First-principles data

crystal, case, functional, remark, initial-state contribution to the O 1s binding energy shift from the average over O atoms in the defect-free film [eV], initial-state O 1s core-level binding energy shift relative to the same atom in the defect-free structure [eV]
low-density non-crystalline InGaZnO4 (mass density 5.53 g/cm³), "O atom (bonded to 2 Ga and 2 Zn; 3.79 Å from the defect) at an O vacancy holding one H (charge +1; as H on metal; the missing O was bonded to 1 In and 2 Zn; nearest metals Zn at 1.5 Å, Zn at 1.6 Å, In at 2.5 Å, Ga at 2.9 Å and Zn at 3.4 Å)", r2SCAN meta-GGA, "not checked against measurements; a learned potential made the glass; without the cell's charged background, about 0.2 eV higher per unit of positive charge; with the core hole its sign may differ", 0.03, -0.04